Calculations on galena (PbS) (Fm-3m, no. 225) with PET-OMAD-S (machine-learned potential) yield a K0 of 53 GPa. Experimentally, it has a bulk modulus of 58.6 GPa (galena, 298 K, adiabatic, from single-crystal constants).
With HSE06@PBE, we obtain for a (11-20)-oriented surface of gallium aluminum antimonide Ga2AlSb3 (P3m1, no. 156) (4.4-Å-thick slab) an E_vac − E_CBM of 3.5 eV.